Simulation summary

gaseous Ru(allyl), name: (allyl)ruthenium
functional: ωB97M-V//ωB97X-D3(BJ)
Ru 4d character of the vertically ionized orbital: 98 %
rms radius of the hole orbital for vertical ionization: 1.1 Å

gaseous RuS3, name: ruthenium trisulfide
functional: ωB97M-V//ωB97X-D3(BJ)
Ru 4d character of the vertically ionized orbital: 66 %
S 3p character of the vertically ionized orbital: 22 %
Ru 5s character of the vertically ionized orbital: 12 %
rms radius of the hole orbital for vertical ionization: 1.4 Å

gaseous Ru(C6H6)(C4H6), name: (benzene)(butadiene)ruthenium
functional: ωB97M-V//ωB97X-D3(BJ)
Ru 4d character of the vertically ionized orbital: 51 %
C 2p character of the vertically ionized orbital: 41 %
H 1s character of the vertically ionized orbital: 4 %
rms radius of the hole orbital for vertical ionization: 1.8 Å

gaseous RuCl2Br2, name: dibromodichlororuthenium
functional: ωB97M-V//ωB97X-D3(BJ)
Ru 4d character of the vertically ionized orbital: 54 %
Br 4p character of the vertically ionized orbital: 26 %
Cl 3p character of the vertically ionized orbital: 20 %
rms radius of the hole orbital for vertical ionization: 1.9 Å

gaseous Ru(Me-amd)(CO), name: carbonyl(N,N'-dimethylacetamidinato)ruthenium
functional: ωB97M-V//ωB97X-D3(BJ)
Ru 4d character of the vertically ionized orbital: 65 %
N 2p character of the vertically ionized orbital: 28 %
rms radius of the hole orbital for vertical ionization: 1.6 Å

gaseous RuCpMe, name: (cyclopentadienyl)(methyl)ruthenium
functional: ωB97M-V//ωB97X-D3(BJ)
Ru 4d character of the vertically ionized orbital: 77 %
C 2p character of the vertically ionized orbital: 20 %
rms radius of the hole orbital for vertical ionization: 1.4 Å

gaseous Ru(CO)3(py), name: tricarbonyl(pyridine)ruthenium
functional: ωB97M-V//ωB97X-D3(BJ)
Ru 4d character of the vertically ionized orbital: 75 %
C 2p character of the vertically ionized orbital: 8 %
Ru 5s character of the vertically ionized orbital: 7 %
O 2p character of the vertically ionized orbital: 7 %
rms radius of the hole orbital for vertical ionization: 1.4 Å